compound; space group; system; method; electron work function [eV]
(100)-oriented Cu2RhTi surface; I4/mmm; 3.6 Å film; rVV10; 4.42
AsBaPd; -; film, in (11-20) orientation,, about 9 Å thick; rev-vdW-DF2; 3.38
(0001)-oriented heazlewoodite-type trinickel diselenide surface; -; 19.0 Å film; PBEsol; 5.21
(11-20)-oriented GeNi3PdSi surface; P3m1; 4.0 Å film; HSE06; 4.99
(001)-oriented AlMnSi surface; P4/nmm; 11.4 Å film; optB86b-vdW+SOC; 4.78
PtTe; P42/mmc; (101) surface, 3.4 Å film; r²SCAN+SOC; 5.66
ThPd2Ge2; I4/mmm; (100) surface, 4.3 Å film; MS-PBEl; 4.28
AlCu2; -; film, in (001) orientation,, about 8 Å thick ({0001} on the underlying hexagonal axes); TM; 4.76